Formula & Space group & Case & Functional & Remark & Surface formation energy [J/m2] \\
\hline
InSbSe (01$\bar{1}$2) & P$\bar{3}$m1 & - & r2SCAN meta-GGA & perhaps lowered by a distortion & 0.31 \\
Na$_{2}$Pb$_{2}$S$_{3}$ (10$\bar{1}$1) & P$\bar{3}$m1 & - & r²SCAN+rVV10 & - & 0.22 \\
Mg$_{4}$In$_{5}$Ga (2 0 1) & P$\bar{1}$ & - & r2SCAN meta-GGA & - & 0.46 \\
Mg$_{3}$Hg$_{2}$Se$_{5}$ (0 1 0) & Imm2 & - & r²SCAN+rVV10 & - & 0.46 \\
double perovskite Sr$_{2}$CaTeO$_{6}$ (0 1 1) & - & - & r2SCAN meta-GGA & perhaps lowered by a distortion & 1.26 \\
LuFe$_{2}$Co (10$\bar{1}$4) & R$\bar{3}$m & - & r2SCAN meta-GGA & - & 2.10 \\
TaNb$_{6}$In (2 1 0) & Pm$\bar{3}$ & - & r2SCAN meta-GGA & - & 2.36 \\
ScAu & Pm-3m & (110) surface & r2SCAN meta-GGA & - & 1.22 \\
CaAl$_{2}$O$_{4}$ (3 1 1) & Fd$\bar{3}$m & - & r²SCAN+rVV10 & - & 1.20 \\
Hf$_{3}$Fe$_{2}$Si$_{3}$ (0 0 1) & Cmcm & spin polarization neglected & DFT-LDA & - & 2.55 \\
CdZnSe$_{2}$ (1 1 2) & P$\bar{4}$m2 & - & r2SCAN meta-GGA & - & 0.38 \\
Sr$_{3}$LaMg$_{8}$(PO$_{4}$)$_{8}$ (02$\bar{2}$1) & P3 & - & r2SCAN meta-GGA & may be polar & 0.55 \\